First-principles data

hydroxylated α-cristobalite SiO2(101) with 4.9 single silanols per nm², reaction O-Ni(dmamp)* + H2O → O-Ni(OH)* + Hdmamp (co-reactant's ligand exchange; following O-H* + Ni(dmamp)2 → O-Ni(dmamp)* + Hdmamp; the grafted Ni is bonded to one O and one OH of the surface; dmamp = 1-dimethylamino-2-methyl-2-propoxo), 1.63 nm² cell by r2SCAN+rVV10 (remark: not checked against measurements; its electronic state is in doubt; the reference surface isn't in its lowest form; the reference surface relaxed to a lower form) => E_ads before reaction (negative = bound) -0.47 eV, energy of the separated products relative to the separated reactants 1.36 eV, reaction energy for the lowest-energy site found, between separated reactants and separated products 1.08 eV, ΔE_rxn from the separated reactants to the adsorbed products, prior to desorption -0.24 eV